{"formula": "YbF2", "sg": "No. 136", "xc": "Boltzmann equation in r²SCAN", "mean relative phonon linewidth at 300 K (BTE, r2SCAN) [%]": 17.09}